## reaction RuCp2(g) + 5 H2(g) → Ru(s) + 5 C2H4(g)
rev-vdW-DF2 results
remark: this method missed its lab check, putting depositions too far uphill
electronic reaction energy: -0.17 eV

## reaction Ni(acac)2(g) + 8 H2O2(g) → Ni(s) + 10 CO2(g) + 15 H2(g), acac: acetylacetonate
optB88-vdW//rev-vdW-DF2 results
remark: this method missed its lab check, putting depositions too far uphill
electronic reaction energy: -19.23 eV
reaction free energy with each gas at 1 bar (200 °C): -31.31 eV
reaction free energy with each gas at 1 bar (300 °C): -33.21 eV
reaction free energy with each gas at 1 bar (400 °C): -35.13 eV

## conversion of WCl₅(g) + 5/3 (CH₃)₂NNH₂(g) to W(s) + 5/3 CH₃NCH₂(g) + 5/6 N₂(g) + 5 HCl(g)
rev-vdW-DF2 results
remark: this method missed its lab check, putting depositions too far uphill
electronic reaction energy: 1.63 eV
reaction free energy with each gas at 1 bar (200 °C): -2.26 eV
reaction free energy with each gas at 1 bar (300 °C): -2.93 eV
reaction free energy with each gas at 1 bar (400 °C): -3.61 eV

## process that consumes Pt(PF₃)₄(g) and 2 O₂(g) and evolves 4 POF₃(g) per atom of solid platinum deposited
RPBE//rev-vdW-DF2 results
remark: this method missed its lab check, putting depositions too far uphill
electronic reaction energy: -8.79 eV
reaction free energy with each gas at 1 bar (200 °C): -9.27 eV
reaction free energy with each gas at 1 bar (300 °C): -9.37 eV
reaction free energy with each gas at 1 bar (400 °C): -9.45 eV

## reaction Hf(N(CH3)2)3Cp(g) + 1/2 Si2H6(g) → HfSi(s) + 4 C2H4(g) + 3 HCN(g) + 7/2 H2(g)
r2SCAN+rVV10//rev-vdW-DF2 results
remark: this method missed its lab check, putting depositions too far uphill
electronic reaction energy: 8.84 eV
reaction free energy with each gas at 1 bar (200 °C): 1.69 eV
reaction free energy with each gas at 1 bar (300 °C): 0.41 eV
reaction free energy with each gas at 1 bar (400 °C): -0.88 eV

## 5 Ti(N(CH₃)₂)4 + 3 SiH₃CH₃ → Ti₅Si₃ + 20 CH₃NCH₂ + 13 H₂ + 3 CH₄ (Ti₅Si₃ solid, all other species gaseous)
optB88-vdW//rev-vdW-DF2 results
remark: this method missed its lab check, putting depositions too far uphill
electronic reaction energy: 26.67 eV
reaction free energy with each gas at 1 bar (200 °C): 5.12 eV
reaction free energy with each gas at 1 bar (300 °C): 1.33 eV
reaction free energy with each gas at 1 bar (400 °C): -2.50 eV

## the reaction 2 Co(tmeda)Cl2(g) + SiCl4(g) + 4 H2(g) → Co2Si(s) + 2 tmeda(g) + 8 HCl(g), tmeda: tetramethylethylenediamine
optB88-vdW//rev-vdW-DF2 results
remark: this method missed its lab check, putting depositions too far uphill
electronic reaction energy: 3.73 eV
reaction free energy with each gas at 1 bar (200 °C): 1.40 eV
reaction free energy with each gas at 1 bar (300 °C): 0.95 eV
reaction free energy with each gas at 1 bar (400 °C): 0.50 eV

## reaction 5/2 W(s) + CH3CH2I(g) → 1/2 WI2(s) + 2 WC(s) + 5/2 H2(g)
RPBE//rev-vdW-DF2 results
remark: not checked against measurements
electronic reaction energy: 0.36 eV
reaction free energy with each gas at 1 bar (200 °C): -0.67 eV
reaction free energy with each gas at 1 bar (300 °C): -0.79 eV
reaction free energy with each gas at 1 bar (400 °C): -0.90 eV

## reaction 19/16 Mo5Si3(s) + MoCl5(g) → 37/16 Mo3Si(s) + 5/4 SiCl4(g)
r2SCAN+rVV10//rev-vdW-DF2 results
remark: this method missed its lab check, putting depositions too far uphill
electronic reaction energy: -2.40 eV
reaction free energy with each gas at 1 bar (200 °C): -2.40 eV
reaction free energy with each gas at 1 bar (300 °C): -2.39 eV
reaction free energy with each gas at 1 bar (400 °C): -2.39 eV

## the reaction TiI4(g) + 4 SiH3Cl(g) → TiSi2(s) + 2 SiCl2(g) + 6 H2(g) + 2 I2(g)
RPBE//rev-vdW-DF2 results
remark: this method missed its lab check, putting depositions too far uphill
electronic reaction energy: 5.51 eV
reaction free energy with each gas at 1 bar (200 °C): 2.51 eV
reaction free energy with each gas at 1 bar (300 °C): 1.95 eV
reaction free energy with each gas at 1 bar (400 °C): 1.39 eV

## reaction Zr(CH3O)(MeCp)2(CH3)(g) + Si2H6(g) → ZrSi2(s) + MeCpH(g) + cyclo[C(CH2)CHCHCHCH](g) + 1/2 C2H4(g) + HCHO(g) + 4 H2(g), MeCpH: 1-methylcyclopentadiene
rev-vdW-DF2 results
remark: this method missed its lab check, putting depositions too far uphill
electronic reaction energy: 4.09 eV
reaction free energy with each gas at 1 bar (200 °C): 0.26 eV
reaction free energy with each gas at 1 bar (300 °C): -0.43 eV
reaction free energy with each gas at 1 bar (400 °C): -1.12 eV

## reaction Hf(N(CH3)2)4(g) + 9/2 (CH3)3CNH2(g) → HfN(s) + CH3C(CH2)CH3(g) + 4 CH3NCH2(g) + 7/2 HCN(g) + 21/2 CH4(g)
rev-vdW-DF2 results
remark: this method missed its lab check, putting depositions too far uphill
electronic reaction energy: 6.67 eV
reaction free energy with each gas at 1 bar (200 °C): -4.20 eV
reaction free energy with each gas at 1 bar (300 °C): -6.16 eV
reaction free energy with each gas at 1 bar (400 °C): -8.10 eV

## reaction 2/3 ScSi(s) + SiH2I2(g) → 2/3 ScI3(s) + 5/3 Si(s) + H2(g)
rev-vdW-DF2 results
remark: not checked against measurements
electronic reaction energy: -1.97 eV
reaction free energy with each gas at 1 bar (200 °C): -1.68 eV
reaction free energy with each gas at 1 bar (300 °C): -1.62 eV
reaction free energy with each gas at 1 bar (400 °C): -1.57 eV

## reaction 2 Ni(iPr-dad)2(g) + 3 Al(C2H5)3(g) → Ni2Al3(s) + 8 CH3CCH(g) + 9 C2H4(g) + 8 HCN(g) + 33/2 H2(g), iPr-dad: 1,4-diisopropyl-1,4-diazabutadiene
optB88-vdW//rev-vdW-DF2 results
remark: this method missed its lab check, putting depositions too far uphill
electronic reaction energy: 37.13 eV
reaction free energy with each gas at 1 bar (200 °C): 6.26 eV
reaction free energy with each gas at 1 bar (300 °C): 0.92 eV
reaction free energy with each gas at 1 bar (400 °C): -4.42 eV

## reaction 1/3 [CuCl]3(g) + 1/2 H2O(g) → Cu(s) + 1/4 O2(g) + HCl(g)
RPBE//rev-vdW-DF2 results
remark: this method missed its lab check, putting depositions too far uphill
electronic reaction energy: 1.17 eV
reaction free energy with each gas at 1 bar (200 °C): 0.89 eV
reaction free energy with each gas at 1 bar (300 °C): 0.85 eV
reaction free energy with each gas at 1 bar (400 °C): 0.81 eV

## reaction Rh(hfac)(CO)2(g) + 1/2 CH3OH(g) → Rh(s) + 1/2 Hhfac(g) + CF3CHO(g) + 1/4 C2H4(g) + 5/2 CO(g), Hhfac: hexafluoroacetylacetone (enol), hfac: hexafluoroacetylacetonate
r2SCAN+rVV10//rev-vdW-DF2 results
remark: this method missed its lab check, putting depositions too far uphill
electronic reaction energy: 2.73 eV
reaction free energy with each gas at 1 bar (200 °C): 0.40 eV
reaction free energy with each gas at 1 bar (300 °C): -0.03 eV
reaction free energy with each gas at 1 bar (400 °C): -0.46 eV